First-principles data

Compound  Symmetry  System  Method  Remark  Result  lab value
Y7Te8I5  #8  -  r2SCAN+D4  the crystal is unstable  energy required to release solid I 1.65 eV per atom  -
Fe4NiP  #12  -  r2SCAN  -  theoretical E_g 0.00 eV  -
Sr2BiFeO6  P21/c  -  r2SCAN  -  E_form -2.12 eV per atom  -
ScBr3 (scandium bromide)  #194  -  r2SCAN+D4  -  E_form -1.84 eV per atom  ScBr3 (R-3): formation enthalpy -743.1 kJ/mol (298 K)
RbHgCl3  #127  -  r2SCAN  -  E_form -1.39 eV per atom  -
Hf2OsBr2  #139  -  r2SCAN+rVV10  -  atomic volume 20.9 A^3/atom  -
Sc2NbC2  P-3m1  compare: elements  RPBE  -  volume calculated with the RPBE functional 14.88 A^3/atom; E_form (GGA-RPBE) -0.576 eV per atom  -
CsCoBr3  #194  -  PBE  -  largest atom-resolved magnetic moment 2.47 μB; net magnetization 0.21 T; energetic preference for ferromagnetism over the lowest-lying alternative ordering 25 meV per magnetic atom  -
CsGeBr2Cl  #8  -  HSE06  -  theoretical E_g^dir 1.42 eV  -
Cs2Au2SnS4  Fddd  -  HSE06  -  theoretical E_g 3.10 eV  -
BaSrZnWO6  I-4  -  HSE06  -  magnetic moment per atom 0.00 Bohr magnetons per atom  -
Fe(OH)Cl  #82  -  r2SCAN  -  crystallographic density D_x 3.12 g/cc; energy above the lowest-energy combination of other phases 81 meV atom⁻¹; cohesive energy per atom 3.88 eV per atom  -